r²SCAN run on near-interface N dangling bond back-bonded to three Ga for SiO2 on polar GaN faces, interface 2 (SiO2 on N-polar GaN(000-1)), 1.1 Å into the GaN (remark: one site in one model; shallow levels aren't counted) finished: most stable defect charge state with the Fermi energy at the valence-band maximum of GaN = 0.00 e, stable charge state for the Fermi level at the GaN conduction band minimum = -1 e
rev-vdW-DF2 run on stepped Ru(10-15) with one Ru atom at a depth of 0.8 Å replaced by Sb finished: height h of Sb above the top atoms of the bare surface = -0.17 Å, deviation of the antimony atom from the regular lattice position = 0.66 Å, d_min(Sb–Ru) = 2.75 Å, net charge on antimony (Bader partitioning) = 0.25 e, Δr_max (host atoms) = 0.07 Å